DFT results

1. Ni3Ag2SbO8 (space group R-3m), at 4 GPa: PBEsol volume change -2.462 %
2. TaSbCl (space group P3m1), at 8 GPa: PBE+D3(BJ) volume change -10.20 %
3. paraelectric Nb2Bi2PbO9, at 8 GPa: PBE+D3(BJ) volume change -5.944 %
4. CoRuSi4 (space group R-3m), at 5 GPa: PBEsol volume change -2.499 %
5. Sn4C3Ge (space group P3m1), at 8 GPa: rev-vdW-DF2 volume change -7.304 %
6. Al12AgNiRh2 (space group I4/mmm), at 8 GPa: PBEsol volume change -5.970 %
7. TiHf2Pb3O9 (space group P4/mmm), at 12 GPa: PBE volume change -6.076 %
8. Sn2BaPAs (space group P4mm), at 6 GPa: r²SCAN volume change -12.48 %
9. Al2SrSi2 (space group P-3m1), at 6 GPa: r²SCAN volume change -7.721 %
10. InAuSSe (space group R3m), at 2 GPa: PBE volume change -2.532 %
11. SnIn2ZnO6 (space group P-6m2), at 15 GPa: r²SCAN volume change -7.471 %
12. BaCaHfTiO6 (space group I-4), at 5 GPa: LDA volume change -2.550 %
13. GaAlP2 (space group P3m1), at 20 GPa: LDA volume change -14.77 %
14. ordered W0.75Mo0.25S2 (space group P-6m2), at 4 GPa: PBE+D3(BJ) volume change -5.653 %
15. Ge3SnS2Te2 (space group P4/mmm), at 1 GPa: r²SCAN volume change -1.646 %
16. Al5InN6 (space group P3m1), at 10 GPa: PBEsol volume change -4.743 %